First-principles data

Positive charge carriers (holes) in Sr$_{5}$SnSe$_{6}$ (No. 12) was studied in HSE06 + spin-orbit coupling, where its S (900 K, doping 1e+18 cm⁻³) equals 747 μV K⁻¹, its S (900 K, doping 1e+19 cm⁻³) equals 549 μV K⁻¹, its S (900 K, doping 1e+20 cm⁻³) equals 350 μV K⁻¹ and its S (900 K, doping 1e+21 cm⁻³) equals 143 μV K⁻¹. Electrons as charge carriers in beta-Ga$_{2}$Se$_{3}$ was studied in r²SCAN + spin-orbit coupling, where its S (900 K, doping 1e+18 cm⁻³) equals -484 μV K⁻¹, its S (900 K, doping 1e+19 cm⁻³) equals -298 μV K⁻¹ and its S (900 K, doping 1e+20 cm⁻³) equals -173 μV K⁻¹. Electrons as charge carriers in RhBO$_{3}$ (No. 167) was studied in r²SCAN + spin-orbit coupling (remark: The undoped crystal's own electrons and holes change the coefficient by 10 μV/K or more up to 10¹⁸ per cm³ at 900 K, and the second set's often at heavier doping and lower temperature too. Those values hang on the gap, and on giving electrons and holes the same relaxation time. r2SCAN usually makes a gap too narrow. HSE06 gives these bands a gap of 3.13 eV), where its S (900 K, doping 1e+18 cm⁻³) equals -837 μV K⁻¹, its S (900 K, doping 1e+19 cm⁻³) equals -653 μV K⁻¹, its S (900 K, doping 1e+20 cm⁻³) equals -455 μV K⁻¹ and its S (900 K, doping 1e+21 cm⁻³) equals -259 μV K⁻¹. Electrons in SrTi2O5 (C2) was studied in HSE06 + spin-orbit coupling, where its S (900 K, doping 1e+18 cm⁻³) equals -650 μV K⁻¹, its S (900 K, doping 1e+19 cm⁻³) equals -452 μV K⁻¹, its S (900 K, doping 1e+20 cm⁻³) equals -258 μV K⁻¹ and its S (900 K, doping 1e+21 cm⁻³) equals -96 μV K⁻¹. Within HSE06 + spin-orbit coupling, positive charge carriers (holes) in Ge(SO$_{4}$)$_{2}$ (No. 15) (remark: The holes are so heavy that they may hop rather than move in bands, which the calculation assumes) is found to have a S (900 K, doping 1e+18 cm⁻³) of 906 μV K⁻¹, a S (900 K, doping 1e+19 cm⁻³) of 707 μV K⁻¹, a S (900 K, doping 1e+20 cm⁻³) of 509 μV K⁻¹ and a S (900 K, doping 1e+21 cm⁻³) of 311 μV K⁻¹. Electrons as charge carriers in YAgS$_{2}$ (No. 156) was studied in r²SCAN + spin-orbit coupling, where its S (900 K, doping 1e+18 cm⁻³) equals -778 μV K⁻¹, its S (900 K, doping 1e+19 cm⁻³) equals -579 μV K⁻¹, its S (900 K, doping 1e+20 cm⁻³) equals -382 μV K⁻¹ and its S (900 K, doping 1e+21 cm⁻³) equals -195 μV K⁻¹. Within HSE06 + spin-orbit coupling, electrons in BiAsO4 (I41/a) is found to have a S (900 K, doping 1e+18 cm⁻³) of -715 μV K⁻¹, a S (900 K, doping 1e+19 cm⁻³) of -517 μV K⁻¹, a S (900 K, doping 1e+20 cm⁻³) of -321 μV K⁻¹ and a S (900 K, doping 1e+21 cm⁻³) of -139 μV K⁻¹. Positive charge carriers (holes) in LaAsP$_{4}$ (No. 11) was studied in HSE06 + spin-orbit coupling, where its S (900 K, doping 1e+18 cm⁻³) equals -86 μV K⁻¹, its S (900 K, doping 1e+19 cm⁻³) equals 402 μV K⁻¹, its S (900 K, doping 1e+20 cm⁻³) equals 322 μV K⁻¹ and its S (900 K, doping 1e+21 cm⁻³) equals 131 μV K⁻¹.